First-principles data

formula, symmetry, system, functional, remark, result
IrAl, "Pm-3m, No. 221", "free-standing [110] NW (diameter 1.84 nm), wire stoichiometry Al42Ir42, 84 atoms in the 1D unit cell, temperature 300 K, axial current flow", RPBE on rescaled r2SCAN geometries, not checked against measurements; the k-mesh may miscount a channel, ballistic conductance 11.1 G₀; ballistic conductance per cross-sectional area 0.315 ×10¹⁵ S/m²; ratio to the bulk's ballistic conductance per area 0.980; ratio to the bulk's conductivity (at the same constant relaxation time) 0.426
RhSi, "P213, No. 198", "free-standing [110] NW (diameter 0.44 nm), wire stoichiometry Rh4Si4, 8 atoms in the 1D unit cell, temperature 300 K, axial current flow", PBEsol + non-self-consistent spin-orbit coupling on rescaled r2SCAN geometries, not checked against measurements; partly reconstructed from the ideal cut, ballistic conductance 1.43 G₀; ballistic conductance per cross-sectional area 0.715 ×10¹⁵ S/m²; ratio to the bulk's ballistic conductance per area 7.22; ratio to the bulk's conductivity (at the same constant relaxation time) 9.29
TiN, "Fm-3m, No. 225", "free-standing [111] NW (diameter 0.79 nm), wire stoichiometry Ti19N19, 38 atoms in the 1D unit cell, temperature 300 K, axial current flow", RPBE on rescaled r2SCAN geometries, not checked against measurements; very sensitive to the Fermi level; the k-mesh may miscount a channel, ballistic conductance (Fermi level shifted by -0.2 eV) 1.83 G₀; ballistic conductance (Fermi level shifted by -0.1 eV) 1.36 G₀; ballistic conductance (Fermi level shifted by +0.1 eV) 2.12 G₀; ballistic conductance (Fermi level shifted by +0.2 eV) 2.00 G₀
W, "Im-3m, No. 229", "free-standing [100] NW (diameter 1.7 nm), longitudinal transport at 300 K, 45 atoms per period", RPBE on rescaled r2SCAN geometries, not checked against measurements; the k-mesh may miscount a channel, ballistic conductance (Fermi level shifted by -0.2 eV) 20.6 G₀; ballistic conductance (Fermi level shifted by -0.1 eV) 22.6 G₀; ballistic conductance (Fermi level shifted by +0.1 eV) 25.9 G₀; ballistic conductance (Fermi level shifted by +0.2 eV) 25.6 G₀
Ir, "Fm-3m, No. 225", "free-standing [100] NW (diameter 0.43 nm), longitudinal transport at 300 K, 4 atoms per period", RPBE on rescaled r2SCAN geometries, not checked against measurements, ballistic conductance (Fermi level shifted by -0.2 eV) 3.40 G₀; ballistic conductance (Fermi level shifted by -0.1 eV) 3.11 G₀; ballistic conductance (Fermi level shifted by +0.1 eV) 3.40 G₀; ballistic conductance (Fermi level shifted by +0.2 eV) 3.33 G₀
RhAl, "Pm-3m, No. 221", "free-standing [111] NW (diameter 0.96 nm), wire stoichiometry Al14Rh14, 28 atoms in the 1D unit cell, temperature 300 K, axial current flow", PBEsol on rescaled r2SCAN geometries, not checked against measurements, ballistic conductance 5.12 G₀; ballistic conductance per cross-sectional area 0.555 ×10¹⁵ S/m²; ratio to the bulk's ballistic conductance per area 1.29; ratio to the bulk's conductivity (at the same constant relaxation time) 0.396
Au, Fm-3m, "free-standing 0.77 nm diameter [111] nanowire, 19 atoms per repeat, 300 K, current along the wire", PBEsol + non-self-consistent spin-orbit coupling on rescaled r2SCAN geometries, not checked against measurements; partly reconstructed from the ideal cut, ballistic conductance 3.85 G₀; ballistic conductance per cross-sectional area 0.653 ×10¹⁵ S/m²; ratio to the bulk's ballistic conductance per area 0.764; ratio to the bulk's conductivity (at the same constant relaxation time) 0.485
WSi2, I4/mmm, "free-standing 0.48 nm diameter [110] nanowire, 6 atoms per repeat, as W2Si4, 300 K, current along the wire", PBEsol + non-self-consistent spin-orbit coupling on rescaled r2SCAN geometries, "not checked against measurements; partly reconstructed from the ideal cut; run without spin, though it may be magnetic", ballistic conductance 1.58 G₀; ballistic conductance per cross-sectional area 0.692 ×10¹⁵ S/m²; ratio to the bulk's ballistic conductance per area 5.24; ratio to the bulk's conductivity (at the same constant relaxation time) 3.30
NbSi2, "P6222, No. 180", "free-standing [2-1-10] NW (diameter 0.84 nm), wire stoichiometry Nb6Si12, 18 atoms in the 1D unit cell, temperature 300 K, axial current flow", RPBE on rescaled r2SCAN geometries, not checked against measurements; partly reconstructed from the ideal cut, ballistic conductance 3.60 G₀; ballistic conductance per cross-sectional area 0.501 ×10¹⁵ S/m²; ratio to the bulk's ballistic conductance per area 1.42; ratio to the bulk's conductivity (at the same constant relaxation time) 1.58
TaN, "P-6m2, No. 187", "free-standing [10-10] NW (diameter 1.23 nm), wire stoichiometry Ta28N28, 56 atoms in the 1D unit cell, temperature 300 K, axial current flow", r²SCAN, "not checked against measurements; magnetic here, unlike the bulk, perhaps spuriously; very sensitive to the Fermi level; another spin state competes; the k-mesh may miscount a channel", ballistic conductance 1.28 G₀; ballistic conductance per cross-sectional area 0.0834 ×10¹⁵ S/m²; ratio to the bulk's ballistic conductance per area 2.33; ratio to the bulk's conductivity (at the same constant relaxation time) 0.709; share of the ballistic conductance in the majority spin channel 75 %
MoSi2, I4/mmm, "free-standing 0.46 nm diameter [100] nanowire, 4 atoms per repeat, as Mo2Si2, 300 K, current along the wire", RPBE on rescaled r2SCAN geometries, not checked against measurements; functionals differ widely on its moments, ballistic conductance (Fermi level shifted by -0.2 eV) 3.13 G₀; ballistic conductance (Fermi level shifted by -0.1 eV) 3.01 G₀; ballistic conductance (Fermi level shifted by +0.1 eV) 3.01 G₀; ballistic conductance (Fermi level shifted by +0.2 eV) 3.35 G₀
Cu, "Fm-3m, No. 225", "free-standing [110] NW (diameter 0.63 nm), longitudinal transport at 300 K, 7 atoms per period", r²SCAN, not checked against measurements, ballistic conductance 5.98 G₀; ballistic conductance per cross-sectional area 1.47 ×10¹⁵ S/m²; ratio to the bulk's ballistic conductance per area 1.25; ratio to the bulk's conductivity (at the same constant relaxation time) 1.15